Formula, Space group, Functional, Volume [Å³ per atom]
cubic Zr6Rh7Al16, Fm-3m, r2SCAN meta-GGA, 16